At the transition-state theory on ωB97M-V//r2SCAN+rVV10 level, bis(cyclopentadienyl)ruthenium adsorbed on a full inhibitor layer of (dimethylamino)trimethylsilane (bound by SiMe3(NMe2) + H* → SiC3H9* + C2H7N; 0.7 per nm²) on methylated amorphous SiO2 with 2.8 × 10¹⁴ Si-CH3/cm² and 1.4 × 10¹⁴ OH/cm² (SiOCH model) (1.45 nm² periodic slab model) (remark: not checked against measurements; one patch of a glass that a learned potential made; the slab may have a lower form; with estimated vibrations) shows an Arrhenius E_des for intact molecular desorption at 250 °C of 0.58 eV, a decadic logarithm of the molecular desorption rate constant in s⁻¹ at 150 °C of 9.4, a decadic logarithm of the molecular desorption rate constant in s⁻¹ at 250 °C of 10.8 and a decadic logarithm of the molecular desorption rate constant in s⁻¹ at 350 °C of 11.6.